Calculated properties

- Mg2GeSiP4 [I-4]: MACE-MPA-0 (machine-learned potential) frequency of the lowest Γ-point optical mode (negative values denote imaginary frequencies) 121.8 cm-1
- Sr2CaAu3Si6 [C2/m]: HSE frequency of the lowest Γ-point optical mode (negative values denote imaginary frequencies) 53.03 cm-1